{"formula": "interstitial H in amorphous In-Ga-Zn oxide (In:Ga:Zn = 3:1:1)", "case": "168-atom sample no. 4", "xc": "DD-PBE0", "remark": "a learned potential made the glass; not checked against measurements", "transition level below conduction band (+1/-1, between each charge's most stable site, counting only the hydride at -1) [eV]": -0.74, "transition level below conduction band (+1/-1, between each charge's most stable site) [eV]": -0.49}
{"formula": "rutile TiO2 supercell (16 formula units) containing 1 oxygen vacancy and 2 Lu substituting for Ti", "case": "most stable ordering identified (P1), optimized at zero stress, undistorted rutile axes labeled so that a ≤ b", "xc": "DFT (LDA)", "remark": "the same calculation in PBEsol on the r2SCAN+rVV10 structure missed its lab check; the rutile cell can't hold a distortion that may lower it", "optical permittivity along a": 6.38, "optical permittivity along b": 6.35, "optical permittivity along c": 7.33}